Simulation summary

Crystal	Symmetry	Functional	Result
TiMn6O8	Fm-3m	r²SCAN	magnetic moment 0.00 μ_B/atom
TcWTa14Ba8O48	P312	r²SCAN	ΔEf -3.15 eV per atom
W6NiLa6CaBa6LiO36	P1	r2SCAN+U+rVV10	density ρ 7.41 g/cm³; energy above the lowest-energy combination of other phases 10 meV atom⁻¹
ThTe2	P-3m1	HSE	calculated Eg^dir 2.25 eV
Tl2Zn2PdHf8	I4/mmm	r²SCAN	density ρ 12.68 g/cm³; energy above the lowest-energy combination of other phases 36 meV atom⁻¹; E_coh per atom 4.96 eV per atom; density of states at the Fermi energy 0.60 per eV per atom
Ba3B2N4	P2_12_12_1	r²SCAN	magnetic moment 0.00 μ_B/atom
Co3NiTe8	P2/m	r²SCAN	atomic volume 22.6 Å3/atom
GaTi6Ge5Sb4Te2	Pmm2	r²SCAN	compression modulus 54 GPa